Calculated properties

## elementary step SiI3N(C(CH3)(NCH3))(CH3)* → I* + SiI2N(C(CH3)(NCH3))(CH3)* on Ni/Si-terminated NiSi(010), axis setting b < a < c
rev-vdW-DF2 results
remark: not checked against measurements; a lower, chelated state may have been missed
surface reaction energy ΔE, each adsorbate in its own cell: -1.63 eV

## reaction Ni(C2H5)Cl* + H* → NiCl* + C2H6* on Al-terminated Ni2Al3(10-11)
rev-vdW-DF2 results
remark: this method puts whole depositions too far uphill
surface reaction energy ΔE, each adsorbate in its own cell: 0.08 eV

## Ge(100)(2×1) with two H atoms per dimer (one on each Ge), etch step (*Ge)2GeBr2 → the surface without it + GeBr2(g) (GeBr2 leaving; once the site has reacted with 1 HBr), computational cell spanning 1.28 nm² in the surface plane
r²SCAN+rVV10 results
remark: this method missed its lab check on desorption
reaction energy ΔE with the products at infinite separation: 2.54 eV

## adsorbate-free Ti(0001), reaction TiCl4 → TiCl3* + Cl* (dissociative adsorption), cell cross-section 1.19 nm² parallel to the surface
rev-vdW-DF2//r²SCAN+rVV10 results
remark: not checked against measurements; its electronic state is in doubt; other bonds change too; r2SCAN+rVV10's magnetism here may be an artefact
overall reaction energy, from the separated reactants to the product: -5.57 eV

## α-cristobalite SiO2(101) surface with 4.9 single silanol groups/nm², reaction O-Al(iBu)2* + H2O → O-Al(iBu)(OH)* + isobutane (co-reactant's ligand exchange; following O-H* + Al(iBu)3 → O-Al(iBu)2* + isobutane; the grafted Al is bonded to one O and one OH of the surface), calculated in a cell of 1.63 square nanometers
HSE06-D3(BJ)//r²SCAN+rVV10 with a CCSD(T) cluster correction results
remark: not checked against measurements
energy of reaction ΔE_r (reactants and products both separated): -1.01 eV
ΔE (separated reactants → adsorbed products, before desorption): -1.36 eV
desorption energy of the gas-phase product: 0.35 eV

## θ-TaN(0001), with a full layer of NH in the places of the next N, reaction N-H* + InMe3 → N-InMe2* + CH4 (first ligand exchange), 0.89 nm² cell
RPBE//r²SCAN+rVV10 results
remark: not checked against measurements; a structure isn't fully relaxed; its electronic state is in doubt
reaction energy ΔE, separated reactants → adsorbed products (before desorption): -0.07 eV
desorption energy of the gaseous product: -0.15 eV

## dissociation of adsorbed SiH3Cl into SiH2Cl* and H* on Si-terminated CoSi2(111) bearing 3.6 CO per nm², 1.12 nm² of surface per periodic cell
optB88-vdW//rev-vdW-DF2 results
remark: not checked against measurements
surface reaction energy ΔE, each adsorbate in its own cell: -0.32 eV

## *CH2OH → *HCHO + *H over Ir(100)
rev-vdW-DF2 results
remark: not checked against measurements
surface reaction energy ΔE, each adsorbate in its own cell: -0.36 eV

## the reaction Al(CH3CH(CH2)CH3)2(N(CH3)2)* → Al(CH3CH(CH2)CH3)2* + N(CH3)2* on Al-terminated D023-ZrAl3(110)
rev-vdW-DF2 results
remark: this method puts whole depositions too far uphill
surface reaction energy ΔE, each adsorbate in its own cell: -0.37 eV

## reaction Al(acac)(CH3)2* → Al(acac)(CH3)* + CH3* on Al/Ru-terminated RuAl(110), acac: acetylacetonate
optB88-vdW//rev-vdW-DF2 results
remark: this method puts whole depositions too far uphill
surface reaction energy ΔE, each adsorbate in its own cell: -0.02 eV

## (100)-oriented Si0.5Ge0.5 with a 2×1 surface whose dimer atoms each carry one H, etch step H(g) → H (on the site's neighbour Si), with none of the surface's bonds parted (the first reaction of H• near the Si-Si back bond of (*Si)2SiH2; once the site has reacted with 1 H2), near the site: one Si that starts bonded to Si at 2.35, Si at 2.36, Si at 2.39 and Ge at 2.41 Å, 1.22 nm² cell
RPBE//r²SCAN+rVV10 results
remark: not checked against measurements; one random arrangement of the alloy
energy of the product state with respect to the non-interacting reactants: -0.69 eV

## amorphous SiOCN with 11% H (modelled as Si40O40N18C10H14), reaction Si-O + H2S → Si-SH + H-O of one molecule with one Si-O bond, at one 1.61 Å bond picked as typical, with the attacked Si bonded to 2 O, 1 N and 1 C, and the leaving O to 2 Si at an angle of 152° to the bond
rev-vdW-DF2 on r²SCAN+rVV10 geometries results
remark: the same calculation in r2SCAN+rVV10 missed its lab check on reaction energies; the glass is a bond-switching model; the attacked bond doesn't fully break
net reaction energy E_rxn (reference: molecule in vacuum and empty glass matrix, negative values favorable): 1.90 eV

## the reaction SiH2Cl2* → SiH2Cl* + Cl* on Co/Si-terminated CoSi(100) precovered with 3.4 CH2CHCH2 per nm², 1.17 nm² cell
optB88-vdW//rev-vdW-DF2 results
remark: not checked against measurements; the layer rearranges into a higher form than its reference, and a lower one may exist; an adsorbed state may be short-lived; it may split as it lands
surface reaction energy ΔE, each adsorbate in its own cell: -0.44 eV

## SiH3CH3* → CH3* + SiH3* over CsCl-type RuSi(110) terminated by Ru and Si, Si precoverage 14.4 nm⁻², 0.97 nm² of surface per periodic cell
RPBE//rev-vdW-DF2 results
remark: not checked against measurements; the surface itself rearranges; the layer rearranges into a higher form than its reference, and a lower one may exist
surface reaction energy ΔE, each adsorbate in its own cell: -0.49 eV

## otherwise clean InN(10-10) surface, reaction NH2* + H* → NH* + H2(g) (elimination from an adsorbed fragment; the group's H leaves with the other site's H, and its N atom bonds to that site) at two bonded surface atoms (In-NH2 and N-H), cell cross-section 1.61 nm² parallel to the surface
HSE06-D3(BJ)//r²SCAN+rVV10 results
remark: not checked against measurements; the surface rearranged as it relaxed
ΔE_rxn (separated products): 4.12 eV
energy change of reaction up to the adsorbed products: 3.98 eV
desorption energy of the gaseous product: 0.14 eV

## ZrO2 (amorphous), reaction Zr-O + H2S → Zr-SH + H-O of one molecule with one Zr-O bond, at a typical 2.13 Å bond making Zr–O–Zr angles of 123° and 127°, target Zr bonded to 7 O, leaving O to 3 Zr
PBE0-D3(BJ) on r²SCAN+rVV10 geometries results
remark: the same calculation in r2SCAN+rVV10 missed its lab check on reaction energies; a learned potential made the glass; other bonds change too; the search is unsure in glasses with a metal; the molecule splits at another bond first; the attacked bond doesn't fully break
net reaction energy E_rxn (reference: molecule in vacuum and empty glass matrix, negative values favorable): 0.60 eV

## the reaction HCOOH* → HCO* + OH* on Rh(111) precovered with 9.9 F per nm², 1.01 nm² cell
r²SCAN+rVV10//rev-vdW-DF2 results
remark: not checked against measurements; the slab's lower magnetic state isn't used
surface reaction energy ΔE, each adsorbate in its own cell: 0.95 eV

## surface reaction Ti(CH3)Cl3* + AlI2* ⟶ Ti(CH3)Cl2* + AlClI2* on the Al-terminated Al3Ti(110) slab
r²SCAN+rVV10//rev-vdW-DF2 results
remark: this method puts whole depositions too far uphill; may include the slab's own magnetism
surface reaction energy ΔE, each adsorbate in its own cell: 0.18 eV

## SiOₓ glass (x = 1.5, simulated as Si44O66), reaction Si-O + H2 → Si-H + H-O of one molecule with one Si-O bond, arithmetic mean across 3 typical bonds
r²SCAN+rVV10 results
remark: this method missed its lab check on reaction energies; the glass is a bond-switching model; at some sites the attacked bond doesn't fully break
net reaction energy E_rxn (reference: molecule in vacuum and empty glass matrix, negative values favorable): 1.67 eV

## reaction CH3CH2OH* + O* → CH3CH2O* + OH* on Mo(110) precovered with 10.7 O per nm², 1.12 nm² of surface per periodic cell
r²SCAN+rVV10//rev-vdW-DF2 results
remark: not checked against measurements; the layer has a lower arrangement that the search missed
surface reaction energy ΔE, each adsorbate in its own cell: -0.74 eV

## H-terminated 4H-SiC(000-1), one H per top C atom, etch step (*Si)3CH + O(g) → (*Si)3C• + OH(g) (O• taking H), simulation cell with a 0.98 nm² cross-section parallel to the surface
rev-vdW-DF2//r²SCAN+rVV10 results
remark: not checked against measurements; its electronic state is in doubt; on the hexagonally stacked one of this polytype's two terraces
reaction energy before product desorption, relative to the separated reactants: -0.99 eV
product desorption energy: 0.65 eV

## reaction HfH(NH2)CpCl* → HfHCpCl* + NH2* on Hf/N-terminated HfN(100)
RPBE//rev-vdW-DF2 results
remark: this method puts whole depositions too far uphill
surface reaction energy ΔE, each adsorbate in its own cell: 0.66 eV

## the reaction Si(CH3)2(OC(CH3)(CHC(CH3)(O)))* → Si(CH3)(OC(CH3)(CHC(CH3)(O)))* + CH3* on Pt(111)
r²SCAN+rVV10//rev-vdW-DF2 results
remark: not checked against measurements
surface reaction energy ΔE, each adsorbate in its own cell: -0.67 eV

## anatase-TiO2 (101) surface without adsorbates, reaction ZnEt* → Zn* + Et* (further dissociation; following ZnEt2 → ZnEt* + Et*; the grafted Zn is bonded to two O of the surface), cell cross-section 1.16 nm² parallel to the surface
rev-vdW-DF2//r²SCAN+rVV10 results
remark: not checked against measurements
reaction energy (ΔE_rxn): 1.47 eV
reaction energy to the product at the most stable site found: 1.37 eV

## the reaction Al(iPr-amd)I* → Al(iPr-amd)* + I* on Al/Cu-terminated η2-CuAl(001) (axes b < c < a), iPr-amd: N,N'-diisopropylacetamidinate
rev-vdW-DF2 results
remark: this method puts whole depositions too far uphill
surface reaction energy ΔE, each adsorbate in its own cell: 0.51 eV

## amorphous Y2O3, reaction Y-O + HBr → Y-Br + H-O of one molecule with one Y-O bond, at one 2.2 Å bond picked for a low transition state, with the attacked Y bonded to 6 O, and the leaving O to 4 Y at angles of 92°, 113° and 136° to the bond
r²SCAN+rVV10 results
remark: this method missed its lab check on reaction energies; a learned potential made the glass; other bonds change too; the search is unsure in glasses with a metal; the molecule falls apart with no barrier; includes a lasting rearrangement of the glass
net reaction energy E_rxn (reference: molecule in vacuum and empty glass matrix, negative values favorable): -1.37 eV

## reaction SiH3CH3* → CH3* + SiH3* on Si-terminated MnP-type RhSi(011) (axes b < a < c) precovered with 4.4 PF3 per nm², 1.58 nm² of surface per periodic cell
rev-vdW-DF2 results
remark: not checked against measurements
surface reaction energy ΔE, each adsorbate in its own cell: -0.28 eV

## β-phase Si3N4(0001) at coverages of 6.0 NH2 nm⁻² and 6.0 NH nm⁻², reaction N-SiH(NMe2)2* + NH2 → N-SiH(NMe2)(NMeCH2)* + NH3 (hydrogen abstraction by a radical; following N-H* + SiH(NMe2)3 → N-SiH(NMe2)2* + HNMe2; the grafted Si is bonded to one NH of the surface), calculated in a cell of 1.50 square nanometers
RPBE//r²SCAN+rVV10 results
remark: not checked against measurements
energy of reaction ΔE_r (reactants and products both separated): -0.80 eV
ΔE (separated reactants → adsorbed products, before desorption): -0.81 eV
desorption energy of the gas-phase product: 0.01 eV

## CaMgSi2O6 (amorphous), reaction Mg-O + NH3 → Mg-NH2 + H-O of one molecule with one Mg-O bond, arithmetic mean across 3 typical bonds
PBE0-D3(BJ) on r²SCAN+rVV10 geometries results
remark: the same calculation in r2SCAN+rVV10 missed its lab check on reaction energies; a learned potential made the glass; the search is unsure in glasses with a metal; many such bonds gave no path; at some sites the attacked bond doesn't fully break; at some sites the product is barely a minimum
net reaction energy E_rxn (reference: molecule in vacuum and empty glass matrix, negative values favorable): 1.58 eV

## Br transfer from adsorbed SiBr2Cl2 to the Mo/Si-terminated tetragonal MoSi2(110) surface to give SiBrCl2* and Br*
r²SCAN+rVV10//rev-vdW-DF2 results
remark: not checked against measurements
surface reaction energy ΔE, each adsorbate in its own cell: -0.53 eV

## dissociation of adsorbed Si3H8 into SiH3SiH2SiH2* and H* on Si-terminated Mo3Si(110) bearing 3.7 N(CH3)2 per nm², 1.35 nm² of surface per periodic cell
RPBE//rev-vdW-DF2 results
remark: not checked against measurements; the layer rearranges into a higher form than its reference, and a lower one may exist; an adsorbate has partly split; the search may have missed a lower arrangement of the layer
surface reaction energy ΔE, each adsorbate in its own cell: -0.16 eV

## otherwise bare Si(001)-(2×1), reaction SiH2Cl* → SiH2* + Cl* (decomposition of an adsorbed fragment; the group's Cl moves to a surface Si atom that is three or more bonds from its site, and its Si atom bonds to a surface Si atom that is two bonds from its site) at the two atoms of one dimer (Si-SiH2Cl and Si-Cl), cell cross-section 2.36 nm² parallel to the surface
r²SCAN+rVV10 results
remark: not checked against measurements; a state with two lone dangling bonds may have a lower, spin-polarized form; the reference surface relaxed to a lower form
reaction energy (ΔE_rxn): -0.61 eV